First-principles data

At the r2SCAN level, the hafnium zinc nitride Hf₂ZnN [R3̄m] (+2.4% biaxial strain in the (0001) plane, other dimensions held) shows a ⟨d_NN⟩ of 2.426 Å, a shortest N–neighbor distance in the first coordination shell of 2.264 Å and a longest N–neighbour distance in the first coordination sphere of 2.264 Å.
At the r2SCAN level, the strontium cadmium silicide SrCdSi [P6₃/mmc] (on the lattice of SrZnSi) shows a ⟨d_NN⟩ of 2.760 Å and a mean Cd-site bond distance (CN = 3) of 2.466 Å.
According to r2SCAN, Sc6WO12 [R-3] (on the lattice of Ti6WO12) has a ⟨d_NN⟩ of 1.957 Å and a mean Sc-site bond distance (CN = 6) of 2.067 Å.
At the r2SCAN level, the lanthanum gallium aluminum arsenide La₂Ga₂AlAs₅ [I4̄m2] (on the lattice of In2Ga2AlAs5) shows a ⟨d_NN⟩ of 2.464 Å and a mean La-site bond distance (CN = 4) of 2.778 Å.